r²SCAN gives Co₂O₆U (P-31m, No. 162) (temperature: 300) a lattice thermal conductivity along the most conductive direction at 300 K (BTE, r2SCAN) of 25.16 W m-1 K-1, a smallest eigenvalue of the κ_L tensor at 300 K (r2SCAN-BTE) of 24.33 W m-1 K-1, a κ_ph anisotropy ratio (max/min, 300 K, r2SCAN-BTE) of 1.03, a directionally averaged lattice thermal conductivity κ_l at 300 K for a monoisotopic composition (Peierls–Boltzmann equation, r2SCAN) of 24.91 W m-1 K-1, a mean fractional phonon linewidth at T = 300 K from r²SCAN Boltzmann transport calculations of 0.7 % and a Wigner coherence term as a fraction of the total lattice thermal conductivity at 300 K (r2SCAN, Boltzmann transport) of 1 %.

r²SCAN gives AsBaHZn (P3m1, No. 156) a cell volume per atom of 20.6 Å^3/atom.

GGA-PBEsol gives BBaO₄Sm (P-6m2, No. 187) a cell volume per atom of 14.6 Å^3/atom.

r2SCAN+rVV10 predicts that Ba₅Cl₄Se₃ (R-3m, No. 166) has a cell volume per atom of 34.1 Å^3/atom.